Calculated properties

compound, system, method, remark, result
gas-phase reaction TeH(NHMe) → Te + MeNH2, -, CCSD(T)//PBE0-D3(BJ), not checked against measurements; spin-orbit coupling is treated only roughly, "reaction enthalpy change, ΔH_rxn (298 K) 50.1 kJ/mol"
gas-phase reaction Ru(CH2CHCH2)2(cod) → Ru(cyclo[CH2CH2CHCHCH2CHCHCH])(CH2CHCH2) + CH3CHCH2, "cod: 1,5-cyclooctadiene", optB88-vdW//PBE0-D3(BJ), not checked against measurements, molar enthalpy of reaction at 298 K 123.1 kJ/mol
gas-phase reaction Sn(NiPr2)4 → Sn(NHiPr)(NiPr2)3 + propene, -, r2SCAN-D4//PBE0-D3(BJ), not checked against measurements, "reaction enthalpy change, ΔH_rxn (298 K) 24.0 kJ/mol"
gas-phase reaction GeMe3(NiPr2) → GeMe3(NHiPr) + propene, -, ωB97M-V//PBE0-D3(BJ), not checked against measurements, "reaction enthalpy change, ΔH_rxn (298 K) 59.2 kJ/mol; free energy change ΔG for the reaction at 298 K, 1 bar 0.0 kJ/mol; free energy change ΔG for the reaction at 500 K, 1 bar -41 kJ/mol; free energy change ΔG for the reaction at 700 K, 1 bar -80 kJ/mol"
reaction of MoF6 with Si2H6 to form Mo(SiH3)F5 and SiH3F in the gas phase, -, r2SCAN-D4//ωB97X-D3(BJ), not checked against measurements, enthalpy change from reactants to products at 298 K -9.0 kJ/mol
the gas-phase reaction Al(N(CH3)2)2(iPr-amd) → Al(CH3CH(CH3)NC(CH2)NCH(CH3)CH3)(N(CH3)2) + HN(CH3)2, "iPr-amd: N,N'-diisopropylacetamidinate", rev-vdW-DF2//PBE0-D3(BJ), not checked against measurements, molar enthalpy of reaction at 298 K 220.4 kJ/mol
the gas-phase oxidative addition Ru(acac)2(CO) + H2 → RuH2(acac)2(CO), acac: acetylacetonate, r2SCAN-D4//ωB97X-D3(BJ), "the same calculation in ωB97M-V missed its lab check on transition metals' reaction enthalpies; a species has a lower, rearranged form", enthalpy change from reactants to products at 298 K 11.0 kJ/mol
gas-phase reaction Ir(EtCp)(CO)2 → Ir(CO)2 + EtCp, -, ωB97M-V//PBE0-D3(BJ), not checked against measurements; spin-orbit coupling is treated only roughly, molar enthalpy of reaction at 298 K 381.6 kJ/mol
gas-phase reaction SiMe2(NMe2)2 + H2O → SiMe(NMe2)2(OH) + CH4, -, PBE0-D3(BJ), -, "reaction enthalpy change, ΔH_rxn (298 K) -107.9 kJ/mol; ΔS_rxn at 298 K and 1 bar -7 J/(mol K)"
gas-phase reaction Ru(chd)(CO)2 + Si(OH)(CH3)(OSiH3)2 → RuH(OSi(CH3)(OSiH3)2)(chd)(CO)2, "second reactant: a molecular model of a silanol beside a methyl; surface modeled: a low-k organosilicate; chd: 1,3-cyclohexadiene", PBE0-D3(BJ)//ωB97X-D3(BJ), "not checked against measurements; the new group bends back onto the metal, which a surface may not allow", enthalpy change from reactants to products at 298 K -48.9 kJ/mol
gas-phase reaction WOBr4 + SiH4 → W(O)HBr3 + SiH3Br, -, ωB97M(2)//PBE0-D3(BJ), not checked against measurements, "reaction enthalpy change, ΔH_rxn (298 K) -7.0 kJ/mol"
the gas-phase reaction H2O + SiF(OSiH3)3 → HF + Si(OH)(OSiH3)3, second reactant: a molecular model of a fluoride; surface modeled: silica, ωB97M-V//ωB97X-D3(BJ), not checked against measurements, "enthalpy change from reactants to products at 298 K 38.9 kJ/mol; reaction Gibbs free energy (T = 100 °C, p = 1 bar) 35.7 kJ/mol; reaction Gibbs free energy (T = 200 °C, p = 1 bar) 35.0 kJ/mol; reaction Gibbs free energy (T = 300 °C, p = 1 bar) 34.2 kJ/mol; reaction Gibbs free energy (T = 400 °C, p = 1 bar) 33.3 kJ/mol"
gas-phase reaction SiF3(NEtMe) → SiHF3 + MeN=CHMe, -, ωB97M(2)//PBE0-D3(BJ), not checked against measurements, "reaction enthalpy change, ΔH_rxn (298 K) 148.0 kJ/mol"
gas-phase reaction Pt(hfac)2 + H2O → Pt(OH)(hfac) + Hhfac, hfac: hexafluoroacetylacetonato, ωB97M(2)//PBE0-D3(BJ), not checked against measurements, "reaction enthalpy change, ΔH_rxn (298 K) 226.2 kJ/mol"
gas-phase reaction SiCl(CH3)3 + Si(OH)2(OSiH3)2 → Si(CH3)3(OSi(OH)(OSiH3)2) + HCl, second reactant: a molecular model of a geminal silanol; surface modeled: silica, PW6B95-D3(BJ)//ωB97X-D3(BJ), not checked against measurements, enthalpy change from reactants to products at 298 K -19.2 kJ/mol
gas-phase reaction RuCl3 + H2 → RuHCl2 + HCl, -, PBE0-D3(BJ), not checked against measurements, "reaction enthalpy change, ΔH_rxn (298 K) 9.3 kJ/mol; ΔS_rxn at 298 K and 1 bar 22 J/(mol K)"
the gas-phase protolysis TaCl5 + CH3CH(CH3)OH → Ta(CH3CH(CH3)O)Cl4 + HCl, -, PBE0-D3(BJ)//ωB97X-D3(BJ), the same calculation in ωB97M-V missed its lab check on transition metals' reaction enthalpies, enthalpy change from reactants to products at 298 K -37.0 kJ/mol
vapor-phase N2H4 addition to MoOF4 producing Mo(NH2NH)(OH)F4, -, r2SCAN-D4//ωB97X-D3(BJ), not checked against measurements, enthalpy change from reactants to products at 298 K -21.9 kJ/mol
vapor-phase H2O addition to WOCl4 producing W(OH)2Cl4, -, r2SCAN-D4//ωB97X-D3(BJ), not checked against measurements, enthalpy change from reactants to products at 298 K -7.8 kJ/mol
gas-phase reaction Ba(OtBu)2 → Ba(OH)(OtBu) + Me2C=CH2, -, PBE0-D3(BJ), not checked against measurements, "reaction enthalpy change, ΔH_rxn (298 K) 71.1 kJ/mol; ΔS_rxn at 298 K and 1 bar 174 J/(mol K)"
reaction of RhCl(CO)2 with SiH4 to form Rh(SiH3)(CO)2 and HCl in the gas phase, -, PW6B95-D3(BJ)//ωB97X-D3(BJ), not checked against measurements, enthalpy change from reactants to products at 298 K 24.8 kJ/mol
gas-phase reaction Al(iPr)Cl2 → AlHCl2 + propene, -, r2SCAN-D4//PBE0-D3(BJ), not checked against measurements, "reaction enthalpy change, ΔH_rxn (298 K) 113.0 kJ/mol"
insertion reaction NbCl5 + SiCl2 → Nb(SiCl3)Cl4 in the gas phase, -, PW6B95-D3(BJ)//ωB97X-D3(BJ), the same calculation in ωB97M-V missed its lab check on transition metals' reaction enthalpies, enthalpy change from reactants to products at 298 K -139.2 kJ/mol
gas-phase reaction Ir(Me-amd)(chd) + H2 → IrH(chd) + HMe-amd, "Me-amd: N,N'-dimethylacetamidinato, chd: 1,3-cyclohexadiene", ωB97M-V//PBE0-D3(BJ), not checked against measurements, "reaction enthalpy change, ΔH_rxn (298 K) 138.3 kJ/mol; free energy change ΔG for the reaction at 298 K, 1 bar 118 kJ/mol; free energy change ΔG for the reaction at 500 K, 1 bar 102 kJ/mol; free energy change ΔG for the reaction at 700 K, 1 bar 86 kJ/mol"
the gas-phase protolysis Ru(C2H5)Cp(CO)2 + N2H4 → Ru(NH2NH)(C2H5)(CO)2 + CpH, -, ωB97M-V//ωB97X-D3(BJ), this method missed its lab check on transition metals' reaction enthalpies, "enthalpy change from reactants to products at 298 K 145.2 kJ/mol; reaction Gibbs free energy (T = 100 °C, p = 1 bar) 139.7 kJ/mol; reaction Gibbs free energy (T = 200 °C, p = 1 bar) 138.0 kJ/mol; reaction Gibbs free energy (T = 300 °C, p = 1 bar) 136.3 kJ/mol; reaction Gibbs free energy (T = 400 °C, p = 1 bar) 134.5 kJ/mol"
gas-phase reaction Al(Me-amd)(CH3)2 → Al(Me-amd)(CH3) + CH3, "Me-amd: N,N'-dimethylacetamidinate", r2SCAN-D4//PBE0-D3(BJ), not checked against measurements, molar enthalpy of reaction at 298 K 328.5 kJ/mol
gas-phase reaction SiHMe(OEt)2 → SiHMe(OH)(OEt) + C2H4, -, CCSD(T)//PBE0-D3(BJ), not checked against measurements, "reaction enthalpy change, ΔH_rxn (298 K) 51.8 kJ/mol"
the gas-phase reaction Ru(C6H6) + Si(OH)3(Si(OH)3) → Ru(Si(OH)3)2(C6H6), "second reactant: a molecular model of an oxygen vacancy, which is an Si-Si bond; surface modeled: silica", ωB97M-V//ωB97X-D3(BJ) (ωB97X-V for some structures), "not checked against measurements; the new group bends back onto the metal, which a surface may not allow", "enthalpy change from reactants to products at 298 K -284.3 kJ/mol; reaction Gibbs free energy (T = 100 °C, p = 1 bar) -204.0 kJ/mol; reaction Gibbs free energy (T = 200 °C, p = 1 bar) -181.9 kJ/mol; reaction Gibbs free energy (T = 300 °C, p = 1 bar) -159.9 kJ/mol; reaction Gibbs free energy (T = 400 °C, p = 1 bar) -138.0 kJ/mol"
the gas-phase oxidative addition Rh(EtCp) + SiH4 → RhH(EtCp)(SiH3), -, r2SCAN-D4//ωB97X-D3(BJ), the same calculation in ωB97M-V missed its lab check on transition metals' reaction enthalpies, enthalpy change from reactants to products at 298 K -244.5 kJ/mol
gas-phase reaction HBr → Br + H, -, r2SCAN-D4//PBE0-D3(BJ), not checked against measurements, molar enthalpy of reaction at 298 K 361.0 kJ/mol
gas-phase oxidative addition RhCp(CO) + SiH2Cl2 → Rh(SiH2Cl)CpCl(CO), -, PW6B95-D3(BJ)//ωB97X-D3(BJ), the same calculation in ωB97M-V missed its lab check on transition metals' reaction enthalpies, enthalpy change from reactants to products at 298 K -144.1 kJ/mol
gas-phase reaction BMe2(NHiPr) → BHMe2 + HN=CMe2, -, CCSD(T)//PBE0-D3(BJ), not checked against measurements, "reaction enthalpy change, ΔH_rxn (298 K) 215.6 kJ/mol"